Computed values

[r²SCAN] hexagonal Ni₂HfSb [P6₃/mmc] (remark: with spin-orbit coupling): decomposition energy ΔEd (compound minus competing phases) = 54 meV atom⁻¹
[r²SCAN] L12 hafnium trialuminide (remark: with spin-orbit coupling): decomposition energy ΔEd (compound minus competing phases) = 31 meV atom⁻¹
[r²SCAN] orthorhombic Ag₄Cd₃Sn [Pmma] (remark: with spin-orbit coupling): decomposition energy ΔEd (compound minus competing phases) = 51 meV atom⁻¹
[r²SCAN+rVV10] monoclinic SrPt₂Bi₂ [P2₁/m] (remark: with spin-orbit coupling): decomposition energy ΔEd (compound minus competing phases) = 50 meV atom⁻¹